Within rev-vdW-DF2, the band of the antisymmetric C-H stretch of CH3 bonded to N (the lower in wavenumber of 2 such; 3 modes per cell) at the reacting site after the step O-Hf(C5H5)(NMe2)2* → O-HfH(C5H5)(NMe2)* + MeN=CH2 (earlier: HfCp(NMe2)3 binds at O-H and loses NMe2 as HNMe2) on hydroxylated (101) face of α-cristobalite SiO2 with 4.9 OH nm⁻² present as single silanols (1.6 nm² cell) (remark: the product may have lower forms) is found to have a mean internuclear distance r of the bonds taking part in the stretch of 1.107 angstrom.